Calculated properties

According to rev-vdW-DF2, SiH2CH3 adsorbed on Co/Si-terminated CoSi(100) precovered with 3.2 Me-amd per nm² (1.56 nm² cell, Me-amd: N,N'-dimethylacetamidinate) (remark: the layer has a lower arrangement that the search missed) has a closest Si(ads)–Co(surf) contact of 2.32 Å, a r(C–H) within the adsorbate of 1.10 Å, a r(C–Si) within the adsorbate of 1.95 Å and a largest Si-H bond length inside the adsorbate of 1.53 Å.